First-principles data

crystal & system & method & remark & adlayer formation energy per adsorbate at 0.6/nm², with bulk Co, gaseous CH$_4$ and gaseous H$_2$ as reference states [eV] & adlayer formation energy per adsorbate at 2.5/nm², with bulk Co, gaseous CH$_4$ and gaseous H$_2$ as reference states [eV] & adlayer formation energy per adsorbate at 3.1/nm², with bulk Co, gaseous CH$_4$ and gaseous H$_2$ as reference states [eV] \\
\hline
adlayer of CoCp on Al/Co-terminated CoAl(110) & supercell area of 1.6 nm² & optB88-vdW//rev-vdW-DF2 & not checked against measurements & 4.85 & 4.88 & 5.02 \\